First-principles data

## SiO₂(101) (α-cristobalite, single SiOH: 4.9 nm⁻²), Cr atom (in CrHO3; bonded to 3 O, and to O of the surface) of the adsorbed product of the step O-CrO2Cl* + H2O → O-CrO2(OH)* + HCl (earlier: CrO2Cl2 binds at O-H and loses Cl as HCl), coverage 0.61 per nm²
HSE06 ΔSCF on r²SCAN+rVV10 geometries results
remark: its lab check passed, but had no case like this; its calibration, in a metal, may not carry over; the product may have lower forms; less sure, as electrons probably drifted into a level that the hole pulls down; functionals disagree widely; less sure for a transition metal in a compound
core-level Cr 2p3/2 binding energy (from the vacuum level of the adsorbate-free surface, calibrated to one measured line): 586.74 eV